Task: estimate the rev-vdW-DF2 result for O1-NiO2 (under uniaxial strain of +1.5% in the [1-100] direction).
Answer: strain energy 2.011 meV per atom and tension-positive uniaxial stress 4.555 GPa

Task: estimate the rVV10 result for Na2CdSTe in P3m1 (under +1.12% shear between [1-100] and [0001]).
Answer: strain energy 0.145 meV per atom and shearing stress 0.157 GPa

Q: What does PET-OMat-S (machine-learned potential) give for hexagonal CdTe (under +4.5% shear between [11-20] and [1-100])?
A: The strain energy is 2.727 meV per atom and the shearing stress is 0.522 GPa.

Task: estimate the DFT-r2SCAN result for Cs2ZrBr5I in I4mm ((100) biaxial strain, ε∥ = +1.6%, ε⊥ = 0).
Answer: strain energy 1.469 meV per atom and mean biaxial stress (tension positive) 0.359 GPa

Q: What does MACE-MPA-0 (machine-learned potential) give for ScAlN2 in R-3m ((0001) in-plane biaxial strain of +3%)?
A: The strain energy is 28.50 meV per atom and the mean biaxial stress (tension positive) is 14.42 GPa.

Q: What does DFT-PBEsol give for InS in Pnnm ((001) in-plane biaxial strain of +1.6%) (remark: doubtful: it relaxed to a cell whose proportions differ from the given one's by over 8%)?
A: The strain energy is 2.965 meV per atom and the mean biaxial stress (tension positive) is 1.377 GPa.

Q: What does DFT-r2SCAN give for GaAl6P4As3 in R3m (-1% biaxial strain in the (11-20) plane)?
A: The strain energy is 2.403 meV per atom and the mean biaxial stress (tension positive) is -1.806 GPa.

Task: estimate the PET-OMat-S (machine-learned potential) result for Mg4Mn4Si3Ge in I4mm (under uniaxial strain of +1.5% in the [110] direction, other dimensions fixed) (remark: not the ground state).
Answer: strain energy 1.488 meV per atom and tension-positive uniaxial stress 2.035 GPa

Q: What does SevenNet-l3i5 (machine-learned potential) give for HgTl2PbCl4 in C2/m ((100) in-plane biaxial strain of -1%) (remark: doubtful: it relaxed to a cell whose proportions differ from the given one's by over 8%)?
A: The strain energy is 0.275 meV per atom and the mean biaxial stress (tension positive) is -0.129 GPa.

Q: What does r2SCAN+D3(BJ) give for LiTaIrAl in F-43m ((001) in-plane biaxial strain of +3%)?
A: The strain energy is 22.29 meV per atom and the mean biaxial stress (tension positive) is 8.241 GPa.

Q: What does DFT-r2SCAN give for YAgSSe in Cmm2 (under uniaxial strain of +1.5% in the [010] direction)?
A: The strain energy is 1.418 meV per atom and the tension-positive uniaxial stress is 1.299 GPa.

Q: What does DFT-PBEsol give for Rb2Cu2HfS4 in C222 (+3% uniaxial strain along [001])?
A: The strain energy is 4.592 meV per atom and the tension-positive uniaxial stress is 2.071 GPa.